Within PBEsol ΔSCF on r2SCAN+rVV10 geometries, a C atom (in C13H17HfO; bonded to 3 H and C; 3.8 Å above the adsorbate-free surface's top heavy atom) of the adsorbed product of the step Si-H* + Hf(MeCp)2Me(OMe) → Si-Hf(MeCp)2(OMe)* + CH4 on (2×1)-reconstructed Si(100) surface with each dimer atom capped by one H (surface coverage 0.85 nm⁻²) (remark: its lab check passed, but had no case like this; the product may have lower forms) is found to have a C 1s core-electron binding energy (CEBE) from the adsorbate-free substrate's vacuum level on a scale anchored to one measured line of 290.09 eV.
A C atom (bonded to 2 H and O, and to Ru of the surface) of intact adsorbed HCHO on bare Ru(0001) (coverage 0.99 per nm²) was studied in PBEsol ΔSCF on r2SCAN+rVV10 geometries, where its binding energy of the C 1s photoemission line (zero at the Fermi level, calibrated using one measured line) equals 284.29 eV.
A C atom (bonded to 2 H, N and C; one of 2 alike) of gaseous bis(1-dimethylamino-2-methyl-2-propoxo)nickel (Ni(dmamp)2) (isolated molecule) was studied in PBEsol ΔSCF on r2SCAN+rVV10 geometries (remark: its lab check passed, but lacked some of these elements), where its C 1s BE (vs. E_vac, one-point calibration to experiment) equals 290.77 eV and its C 1s core-level shift with respect to C bound to 4 H atoms in gaseous CH4 equals -0.07 eV.
A C atom (in C2H6ClSi; bonded to 3 H and Si; one of 2 alike) of the adsorbed product of the step O-H* + SiMe3Cl → O-SiMe2Cl* + CH4 on amorphous SiO2 with 4.1 OH per nm² (coverage 0.69 per nm²) was studied in PBEsol ΔSCF on r2SCAN+rVV10 geometries (remark: its lab check passed, but had no case like this; one small patch, and a learned potential made the glass; the surface is metastable, as it has a lower form; the product may have lower forms), where its C 1s core-electron binding energy (CEBE) from the adsorbate-free substrate's vacuum level on a scale anchored to one measured line equals 290.17 eV.
Within r2SCAN ΔSCF on r2SCAN+rVV10 geometries, a C atom (bonded to 3 H and C; 1.9 Å above the adsorbate-free surface's top heavy atom) of intact adsorbed ZnEt2 on hydroxylated monoclinic HfO2 (-111) facet with 2.3 terminal OH and 2.3 μ-OH groups per nm² (surface coverage 0.76 nm⁻²) (remark: its lab check passed, but had no case like this) is found to have a C 1s core-electron binding energy (CEBE) from the adsorbate-free substrate's vacuum level on a scale anchored to one measured line of 289.18 eV.
A C atom (bonded to 2 H, C and Al, and to Ir of the surface) of intact adsorbed AlEt3 on bare Ir(111) (coverage 0.98 per nm²) was studied in PBEsol ΔSCF on r2SCAN+rVV10 geometries (remark: its lab check passed, but had no case like this; partly dissociated, with a bond stretched by over 18%), where its binding energy of the C 1s photoemission line (zero at the Fermi level, calibrated using one measured line) equals 284.09 eV.
Within r2SCAN ΔSCF on r2SCAN+rVV10 geometries, a C atom (bonded to H, C and N; C-C 1.37 Å, C-N 1.37 Å) of intact adsorbed pyrrole on bare α-Al2O3(0001) (coverage 0.73 per nm²) is found to have a C 1s core-electron binding energy (CEBE) from the adsorbate-free substrate's vacuum level on a scale anchored to one measured line of 290.73 eV.
A C atom (bonded to 2 O and C) of intact adsorbed EtCOOH on bare Rh(111) (coverage 1.01 per nm²) was studied in r2SCAN ΔSCF on r2SCAN+rVV10 geometries (remark: its lab check passed, but had no case like this), where its binding energy of the C 1s photoemission line (zero at the Fermi level, calibrated using one measured line) equals 287.62 eV.
A C atom (bonded to 3 H and C; C-C 1.52 Å; one of 2 alike) of gaseous (di-sec-butylamino)silane (SiH3(NsBu2)) (molecule in vacuo) was studied in r2SCAN ΔSCF on r2SCAN+rVV10 geometries, where its C 1s BE (vs. E_vac, one-point calibration to experiment) equals 290.30 eV, its C 1s core-level shift with respect to C bound to 4 H atoms in gaseous CH4 equals -0.54 eV, its initial-state component of the C 1s binding energy shift with respect to C coordinated by 4 H atoms in gaseous CH4 equals 0.20 eV and its screening contribution to the C 1s binding energy shift with respect to C bound to 4 H atoms in gaseous CH4 equals -0.74 eV.
Within HSE06 ΔSCF on r2SCAN+rVV10 geometries, a C atom (bonded to 2 H and 2 C; one of 4 alike) of gaseous 1,5-cyclooctadiene (cod) (molecule in vacuo) is found to have a C 1s BE (vs. E_vac, one-point calibration to experiment) of 290.50 eV and a C 1s core-level shift with respect to C bound to 4 H atoms in gaseous CH4 of -0.34 eV.
A C atom (bonded to 3 F and C) of intact adsorbed CF3COOH on clean (110)-oriented RuAl surface (surface coverage 1.00 nm⁻²) was studied in PBEsol ΔSCF on r2SCAN+rVV10 geometries (remark: its lab check passed, but had no case like this), where its binding energy of the C 1s photoemission line (zero at the Fermi level, calibrated using one measured line) equals 291.54 eV.
A C atom (bonded to H, 2 C and Zr; one of 10 alike) of gaseous dichlorobis(cyclopentadienyl)zirconium (ZrCp2Cl2) (molecule in vacuo) was studied in HSE06 ΔSCF on r2SCAN+rVV10 geometries (remark: its lab check passed, but lacked some of these elements), where its C 1s BE (vs. E_vac, one-point calibration to experiment) equals 290.60 eV and its C 1s core-level shift with respect to C bound to 4 H atoms in gaseous CH4 equals -0.24 eV.
A C atom (bonded to 3 H and Al; one of 4 alike) of gaseous chlorodimethylaluminium dimer ([AlMe2Cl]2) (molecule in vacuo) was studied in HSE06 ΔSCF on r2SCAN+rVV10 geometries (remark: its lab check passed, but lacked some of these elements), where its C 1s BE (vs. E_vac, one-point calibration to experiment) equals 289.56 eV and its C 1s core-level shift with respect to C bound to 4 H atoms in gaseous CH4 equals -1.28 eV.
A C atom (bonded to 2 C and Si) of gaseous trimethoxy(phenyl)silane (SiPh(OMe)3) (isolated molecule) was studied in RPBE ΔSCF on r2SCAN+rVV10 geometries, where its C 1s BE (vs. E_vac, one-point calibration to experiment) equals 289.52 eV and its C 1s core-level shift with respect to C bound to 4 H atoms in gaseous CH4 equals -1.32 eV.
A C atom (in C2H6N; bonded to 3 H and N; one of 2 alike) of the adsorbed product of the step SiMe3(NMe2) → SiMe3* + NMe2* on clean (111) surface of copper (surface coverage 1.14 nm⁻²) was studied in r2SCAN ΔSCF on r2SCAN+rVV10 geometries (remark: its lab check passed, but had no case like this; the product may have lower forms), where its binding energy of the C 1s photoemission line (zero at the Fermi level, calibrated using one measured line) equals 284.94 eV.
Within r2SCAN ΔSCF on r2SCAN+rVV10 geometries, a C atom (bonded to 3 H and N; one of 3 alike) of intact adsorbed AlH3(NMe3) on bare NiSi(010), in the setting Pnma, whose b is the shortest axis (coverage 0.89 per nm²) (remark: its lab check passed, but had no case like this; the thin slab distorts; the surface is metastable, as it has a lower form; at best metastable, as a reacted form is lower; the hole is probably overscreened in this small cell) is found to have a binding energy of the C 1s photoemission line (zero at the Fermi level, calibrated using one measured line) of 287.58 eV.
Within r2SCAN ΔSCF on r2SCAN+rVV10 geometries, a C atom (bonded to 2 H and 2 C) of gaseous cyclopentadiene (CpH) (molecule in vacuo) is found to have a C 1s BE (vs. E_vac, one-point calibration to experiment) of 290.94 eV, a C 1s core-level shift with respect to C bound to 4 H atoms in gaseous CH4 of 0.10 eV, an initial-state component of the C 1s binding energy shift with respect to C coordinated by 4 H atoms in gaseous CH4 of 0.79 eV and a screening contribution to the C 1s binding energy shift with respect to C bound to 4 H atoms in gaseous CH4 of -0.69 eV.
Within PBEsol ΔSCF on r2SCAN+rVV10 geometries, a C atom (bonded to 3 H and Ga; one of 3 alike) of intact adsorbed GaMe3 on a-InGaZnO4 (6.9 OH/nm²) (surface coverage 0.86 nm⁻²) (remark: its lab check passed, but had no case like this; one small patch, and a learned potential made the glass; the surface is metastable, as it has a lower form; at best metastable, as a reacted form is lower) is found to have a C 1s core-electron binding energy (CEBE) from the adsorbate-free substrate's vacuum level on a scale anchored to one measured line of 288.26 eV.
A C atom (bonded to 2 H and 2 C) of intact adsorbed Si(nPr)Cl3 on clean (110) surface of molybdenum (surface coverage 0.89 nm⁻²) was studied in r2SCAN ΔSCF on r2SCAN+rVV10 geometries (remark: its lab check passed, but had no case like this; at best metastable, as a reacted form is lower), where its binding energy of the C 1s photoemission line (zero at the Fermi level, calibrated using one measured line) equals 285.37 eV.
A C atom (bonded to 2 H and 2 C; one of 2 alike) of intact adsorbed Ru(EtCp)2 on clean (-111) face of ZrO2 in the monoclinic phase (surface coverage 0.75 nm⁻²) was studied in r2SCAN ΔSCF on r2SCAN+rVV10 geometries (remark: its lab check passed, but had no case like this), where its C 1s core-electron binding energy (CEBE) from the adsorbate-free substrate's vacuum level on a scale anchored to one measured line equals 290.48 eV.
Within HSE06 ΔSCF on r2SCAN+rVV10 geometries, a C atom (bonded to 3 C and Mn) of gaseous tricarbonyl(methylcyclopentadienyl)manganese (Mn(MeCp)(CO)3) (molecule in vacuo) (remark: its lab check passed, but lacked some of these elements) is found to have a C 1s BE (vs. E_vac, one-point calibration to experiment) of 291.28 eV and a C 1s core-level shift with respect to C bound to 4 H atoms in gaseous CH4 of 0.44 eV.
A C atom (bonded to 2 H, N and C; one of 3 alike) of gaseous (tert-butylimido)tris(ethylmethylamido)tantalum (Ta(NtBu)(NEtMe)3) (molecule in vacuo) was studied in PBEsol ΔSCF on r2SCAN+rVV10 geometries (remark: its lab check passed, but lacked some of these elements), where its C 1s BE (vs. E_vac, one-point calibration to experiment) equals 290.81 eV and its C 1s core-level shift with respect to C bound to 4 H atoms in gaseous CH4 equals -0.03 eV.
Within HSE06 ΔSCF on r2SCAN+rVV10 geometries, a C atom (in C2H5Zn; bonded to 2 H, C and Zn) of reacted ZnEt2 (split into C2H5Zn (on Ge) and C2H5 (on Si)) on Si0.5Ge0.5(100)-(2×1):H with one H per dimer atom (surface coverage 0.82 nm⁻²) (remark: its lab check passed, but had no case like this; one random arrangement of the alloy; other products may be lower; a charge-transfer final state, so the main line may lie higher) is found to have a C 1s core-electron binding energy (CEBE) from the adsorbate-free substrate's vacuum level on a scale anchored to one measured line of 288.59 eV.
A C atom (bonded to 3 H and C) of intact adsorbed EtOH on clean (10-10)-oriented GaN surface (surface coverage 1.01 nm⁻²) was studied in PBEsol ΔSCF on r2SCAN+rVV10 geometries (remark: its lab check passed, but had no case like this; at best metastable, as a reacted form is lower), where its C 1s core-electron binding energy (CEBE) from the adsorbate-free substrate's vacuum level on a scale anchored to one measured line equals 290.03 eV.
A C atom (in C6H6N; bonded to H and 2 C, and to Y of the surface; one of 2 alike) of the adsorbed product of the step OH* + aniline → NHPh* + H2O on hydroxylated bixbyite Y2O3(111), with 3.1 bridging OH per nm² (coverage 0.52 per nm²) was studied in r2SCAN ΔSCF on r2SCAN+rVV10 geometries (remark: its lab check passed, but had no case like this; the product may have lower forms), where its C 1s core-electron binding energy (CEBE) from the adsorbate-free substrate's vacuum level on a scale anchored to one measured line equals 288.33 eV.
A C atom (in CF; bonded to F, and to N and Al of the surface) of reacted CF2 (split into CF (on Al and N) and F (on Al)) on clean (10-10)-oriented AlN surface (surface coverage 1.08 nm⁻²) was studied in HSE06 ΔSCF on r2SCAN+rVV10 geometries (remark: its lab check passed, but had no case like this; other products may be lower; less sure, as electrons probably drifted into a level that the hole pulls down), where its C 1s core-electron binding energy (CEBE) from the adsorbate-free substrate's vacuum level on a scale anchored to one measured line equals 292.18 eV.
A C atom (bonded to H and 2 N; C-N 1.33 to 1.35 Å) of intact adsorbed 1,2,4-triazole on clean (100)-oriented TiN surface (surface coverage 0.86 nm⁻²) was studied in PBEsol ΔSCF on r2SCAN+rVV10 geometries (remark: its lab check passed, but had no case like this), where its binding energy of the C 1s photoemission line (zero at the Fermi level, calibrated using one measured line) equals 286.47 eV.
A C atom (bonded to 2 O and C, and to W of the surface) of intact adsorbed EtCOOH on clean (110) surface of tungsten (surface coverage 0.88 nm⁻²) was studied in RPBE ΔSCF on r2SCAN+rVV10 geometries (remark: its lab check passed, but had no case like this), where its binding energy of the C 1s photoemission line (zero at the Fermi level, calibrated using one measured line) equals 286.43 eV.
Within r2SCAN ΔSCF on r2SCAN+rVV10 geometries, a C atom (in a molecule with no bond to the surface; bonded to H and 2 O) of intact adsorbed HCOOH on amorphous Si3N4 with 4.3 NH2 and 4.3 NH per nm² (coverage 0.86 per nm²) (remark: its lab check passed, but had no case like this; one small patch, and a learned potential made the glass; the surface is metastable, as it has a lower form; less sure, as electrons probably drifted into a level that the hole pulls down) is found to have a C 1s core-electron binding energy (CEBE) from the adsorbate-free substrate's vacuum level on a scale anchored to one measured line of 292.96 eV.
A C atom (bonded to 3 H and C) of gaseous butanal (molecule in vacuo) was studied in PBEsol ΔSCF on r2SCAN+rVV10 geometries, where its C 1s BE (vs. E_vac, one-point calibration to experiment) equals 290.82 eV and its C 1s core-level shift with respect to C bound to 4 H atoms in gaseous CH4 equals -0.02 eV.
Within HSE06 ΔSCF on r2SCAN+rVV10 geometries, a C atom (bonded to H and 2 O) of intact adsorbed HCOOH on bare Ge(100), with buckled dimers (p(2×2)) (coverage 0.78 per nm²) (remark: less sure, as electrons probably drifted into a level that the hole pulls down) is found to have a C 1s core-electron binding energy (CEBE) from the adsorbate-free substrate's vacuum level on a scale anchored to one measured line of 293.60 eV.
A C atom (in C4H12N, which has no bond to the surface; bonded to 2 H, N and C) of reacted BuNH2 (turned into C4H12N (with H from the slab, with no bond to the surface)) on TiO2(001) (anatase, hydroxylated, terminal OH at 4.7 nm⁻²) (surface coverage 0.78 nm⁻²) was studied in HSE06 ΔSCF on r2SCAN+rVV10 geometries (remark: the real surface's full reconstruction is left out; other products may be lower), where its C 1s core-electron binding energy (CEBE) from the adsorbate-free substrate's vacuum level on a scale anchored to one measured line equals 292.30 eV.